DFT results

According to r²SCAN, the tantalum gold carbide Ta5Au6C4 (No. 164) has a mass density of 16.35 g/cc, a decomposition energy (negative if stable) of 22 meV atom⁻¹, a crystal binding energy relative to isolated atoms of 6.46 eV per atom and a Fermi-level density of states of 0.36 per eV per atom.
At the r²SCAN level, HfGe4O10 (No. 60) shows a mass density of 7.25 g/cc, a decomposition energy (negative if stable) of 36 meV atom⁻¹ and a crystal binding energy relative to isolated atoms of 5.51 eV per atom.